Rb2AgH3 in Fmmm by r²SCAN+rVV10 -> Rb 4p orbital occupancy per atom 6.0, centroid of the occupied Rb 4p PDOS (E_VBM = 0) -11.11 eV, Ag 4d orbital occupancy per atom 9.9, centroid of the occupied Ag 4d PDOS (E_VBM = 0) -3.45 eV, H 1s orbital occupancy per atom 1.5, centroid of the occupied H 1s PDOS (E_VBM = 0) -2.09 eV
BaPtCuAl5 in Imm2 by r²SCAN -> Ba 5p orbital occupancy per atom 5.9, occupied Ba 5p band centre relative to E_F -13.35 eV, Pt 5d orbital occupancy per atom 9.1, occupied Pt 5d band centre relative to E_F -4.52 eV, Cu 3d orbital occupancy per atom 9.7, occupied Cu 3d band centre relative to E_F -4.04 eV
Ba4MgIn2 in R-3m by r²SCAN -> Ba 5p orbital occupancy per atom 6.0, occupied Ba 5p band centre relative to E_F -14.26 eV, In 5s orbital occupancy per atom 1.7, occupied In 5s band centre relative to E_F -4.91 eV, In 5p orbital occupancy per atom 3.4, occupied In 5p band centre relative to E_F -0.73 eV
CsRaNbS4 in P21/m by r²SCAN+rVV10 -> Cs 5p orbital occupancy per atom 6.0, centroid of the occupied Cs 5p PDOS (E_VBM = 0) -7.20 eV, Nb 4d orbital occupancy per atom 3.9, S 3p orbital occupancy per atom 4.8, centroid of the occupied S 3p PDOS (E_VBM = 0) -1.51 eV
BeInAlS4 in I-4 by r²SCAN -> In 5s orbital occupancy per atom 0.9, centroid of the occupied In 5s PDOS (E_VBM = 0) -5.54 eV, In 5p orbital occupancy per atom 1.5, Al 3p orbital occupancy per atom 1.6, S 3p orbital occupancy per atom 4.6, centroid of the occupied S 3p PDOS (E_VBM = 0) -2.01 eV
C15H18N2O2 in P-1 by r²SCAN+rVV10 -> N 2p orbital occupancy per atom 3.9, centroid of the occupied N 2p PDOS (E_VBM = 0) -5.80 eV
KLiZnCl4 in P2_1/m by r²SCAN+rVV10 -> K 3p orbital occupancy per atom 6.0, centroid of the occupied K 3p PDOS (E_VBM = 0) -11.59 eV, Zn 3d orbital occupancy per atom 10, centroid of the occupied Zn 3d PDOS (E_VBM = 0) -5.00 eV, Cl 3p orbital occupancy per atom 5.7, centroid of the occupied Cl 3p PDOS (E_VBM = 0) -1.42 eV
Ru2TaIn in P4/mmm by r²SCAN -> In 5p orbital occupancy per atom 2.1, occupied In 5p band centre relative to E_F -4.35 eV